{"compound": "Ce3In", "space_group": "Pm-3m", "method": "LDA", "net magnetic moment μ [Bohr magnetons per atom]": 0.23}
{"compound": "RbK₂CrF₇", "space_group": "P4/mbm", "method": "PBE+U", "net magnetic moment μ [Bohr magnetons per atom]": 0.18}
{"compound": "Li4V3SbO8", "space_group": "C2/m", "method": "r2SCAN", "net magnetic moment μ [Bohr magnetons per atom]": 0.12}
{"compound": "V₂IrIn₃", "space_group": "P6₃/mmc", "method": "PBE", "net magnetic moment μ [Bohr magnetons per atom]": 0.00}
{"compound": "LiBaPrTeO6", "space_group": "F-43m", "method": "PBE", "remark": "doubtful", "net magnetic moment μ [Bohr magnetons per atom]": 0.20}
{"compound": "Zr₂Mo₃Co", "space_group": "P6₃/mmc", "method": "PBE", "net magnetic moment μ [Bohr magnetons per atom]": 0.00}
{"compound": "Mn₂FePtPd₄", "space_group": "Pmm2", "method": "PBEsol", "remark": "not the ground state", "net magnetic moment μ [Bohr magnetons per atom]": 1.51}
{"compound": "chromium ditelluride", "system": "freestanding sheet, uniaxially strained by +0.8% along a shortest lattice vector", "method": "r2SCAN", "net magnetic moment μ [Bohr magnetons per atom]": 0.84}
{"compound": "MnVN₂Br₂", "space_group": "P6̄m2", "system": "biaxially strained by +0.75% in the (0001) plane", "method": "LDA", "net magnetic moment μ [Bohr magnetons per atom]": 0.86}
{"compound": "VNbSe₄", "space_group": "Pmma", "method": "BLYP", "net magnetic moment μ [Bohr magnetons per atom]": 0.31}
{"compound": "IrCo₂Ni", "space_group": "P4/mmm", "system": "external pressure of 4 GPa", "method": "WC", "net magnetic moment μ [Bohr magnetons per atom]": 0.96}
{"compound": "Cu₂NiWO₆", "space_group": "R3", "method": "r2SCAN", "remark": "doubtful: the run may have ended in a false, metastable or unconverged electronic or spin state", "net magnetic moment μ [Bohr magnetons per atom]": 0.05}
{"compound": "CaZnFe₄O₈", "space_group": "R3m", "method": "rSCAN", "net magnetic moment μ [Bohr magnetons per atom]": 0.72}
{"compound": "VSeTe", "system": "freestanding sheet, constrained to the MoSeTe lattice", "method": "PBE", "net magnetic moment μ [Bohr magnetons per atom]": 0.33}
{"compound": "Ba₃YNiO₆", "space_group": "R3̄c", "method": "PBE+U", "net magnetic moment μ [Bohr magnetons per atom]": 0.09}
{"compound": "Mn₂CoO₃", "space_group": "Immm", "system": "biaxially strained by -0.8% in the (001) plane", "method": "PBEsol", "net magnetic moment μ [Bohr magnetons per atom]": 1.87}